r²SCAN predicts that Na substituting for As (Na_As) in luzonite Cu₃AsS₄ (site fraction 1/4) has a substitution energy of 0.19 eV.